4H-SiC [P6_3mc, no. 186], pair made of H in an interstitial position and a Ge dopant on a Si site, 4H polytype, charge 0, spin 1/2, on the quasi-cubic site of Si, about Cs symmetry, nucleus: Si with 4 C at 1.87 to 1.89 Å, 3.97 Å from the atom with the most spin, mean of 2 alike | HSE (remark: this charge is never the stable one; the isotropic part lacks core polarization) | isotropic HFCC of ²⁹Si -29.7 MHz | anisotropic part b of the silicon-29 hyperfine interaction (where A∥ = a + 2b) -3.12 MHz
amorphous SiC:H with a hydrogen content of 42 at.% (simulation cell Si40C44H60), reaction Si-H + HF → Si-F + H2 of one molecule with one Si-H bond, at one 1.5 Å bond picked for a low product, with the attacked Si bonded to 1 H and 3 C, and the leaving H to 1 Si | transition-state theory on r2SCAN+rVV10 (remark: not checked against measurements; the glass is a bond-switching model; may be several orders of magnitude too high; no tunnelling or back reaction) | log₁₀ k (k in s⁻¹, from the reactant complex, 25 °C) -11.5 | log10 per-bond rate (s⁻¹, equilibrated with 1 bar of gas, 25 °C) -11.6
amorphous In-Ga-Zn oxide (In:Ga:Zn = 1:2:1), O atom (bonded to 3 Zn; 3.00 Å from the defect) at an O vacancy holding one H (charge +1; as H on metal; the missing O was bonded to 1 In, 2 Ga and 1 Zn; nearest metals Zn at 1.9 Å, In at 2.0 Å, Ga at 2.4 Å, Ga at 2.9 Å and Ga at 3.2 Å) | r²SCAN (remark: such values missed their lab check; a learned potential made the glass; includes a lasting rearrangement of the glass) | ¹⁷O NMR quadrupolar coupling parameter C_Q 3.29 MHz | electric field gradient asymmetry parameter 0.34
neutral loss of NH2 on electron ionization of gaseous WCl2(NH2) (products: WCl2⁺ + NH2 + 2 e⁻) | CCSD(T)//ωB97X-D3(BJ) (remark: not checked against measurements) | thermodynamic threshold energy at 0 K 12.22 eV